DFT results

Crystal	System	Functional	Remark	Electrostatic potential step at s = 2.49 Å (vacuum above minus below) [V]	Electrostatic potential step at s = 2.82 Å (vacuum above minus below) [V]	Electrostatic potential step at s = 3.16 Å (vacuum above minus below) [V]	Electrostatic potential step at s = 3.57 Å (vacuum above minus below) [V]	Electrostatic potential step at s = 3.92 Å (vacuum above minus below) [V]	Electrostatic potential step at s = 4.25 Å (vacuum above minus below) [V]
AlGaS2Se monolayer of the α-In2Se3 structure type, stacked S-Al-Se-Ga-S upward from the bottom	the polar form is the one with its fourfold metal below, uniform polarization reversal at fixed lattice, starting with the fourfold metal below and sixfold above, s is the path length over all atoms	r2SCAN+rVV10	not checked against measurements	0.41	0.89	1.23	1.53	1.70	1.79